Computed values

| Compound | Space group | Case | Theory | Remark | Result |
|---|---|---|---|---|---|
| Sn2NiCu3Ag2 | Amm2, no. 38 | - | DFT-LDA | - | density of electronic states g(E) within roughly 0.4 eV on either side of the Fermi level 0.387 states/eV per atom |
| MoTaGe2Si2 | C2/m, no. 12 | - | DFT (PBEsol) | - | density of electronic states g(E) within roughly 0.2 eV on either side of the Fermi level 0.282 states/eV per atom |
| wurtzite AlP | P63mc | (10-10) surface, 6.7 Å film | PBE0@PBE | - | electron affinity χ 3.37 eV |
| IrO2 | P42/mnm | (100) surface, 4.5 Å film | DFT (PBE) | - | surface energy per unit area 1.91 J m⁻² |
| monoclinic HfO2 | P21/c | (001) surface, 7.9 Å film | DFT (PBE) | doubtful: the cells may differ in a second way, such as a distortion that only some of them made, so their differences needn't come from the stated change | average nearest-neighbor distance 2.001 Å; geometric slab thickness excluding atomic radii 7.278 Å; closest atom–atom distance 1.980 Å |
| CuC2N2S2 | P-1, no. 2 | free-standing 2D crystal, thickness 1 layer | PBE+D3(BJ) | not the ground state; doubtful: the run may have ended in a false, metastable or unconverged electronic or spin state | density of electronic states g(E) within roughly 0.2 eV on either side of the Fermi level 0.447 states/eV per atom; spin polarization P close to the Fermi level 2.42 % |
| InSc2N3 | Immm, no. 71 | neutral Sc_In center, 30-atom supercell, referenced to the pure elements | AM05 | doubtful: it includes the strain energy of another functional's geometry | E_f -4.73 eV |
| Ge5Si7 | P1, no. 1 | Ga_Ge center (site 5 of 5), sublattice concentration 1/10 | DFT (PBE) | - | ΔE_sub 0.52 eV |
| SnPbO2 | P4mm, no. 99 | free-standing 2D crystal, thickness 1 layer | rev-vdW-DF2 | - | average electron effective mass 0.53 m_0 |
| Al4SbAs3 | P-43m | - | DFT (PBEsol) | - | cell volume per atom 24.4 Å³/atom |
| indium | I-43m, no. 217 | Sn_In center (site 1 of 4), sublattice concentration 1/29 | DFT-LDA | doubtful: it includes the strain energy of another functional's geometry | ΔE_sub 0.08 eV |
| Ge2Si3C5 | R3m | neutral Si vacancy (site 1 of 3), 40-atom cell | DFT (PBE) | doubtful | net μ_spin per cell 0.254 Bohr magnetons; maximum atom-resolved spin moment 0.486 Bohr magnetons |